Simulation summary

* rhombohedral BTO, Ag at the Ti position (AgTi): DD-RSH-CAM lowest stable charge -3 e